{"formula": "TaTi3C4", "sg": "Pm-3m", "xc": "DFT (PBE)", "remark": "doubtful", "TaC–TiC mixing energy (Fm-3m endmembers as reference) [meV per atom]": -55.91}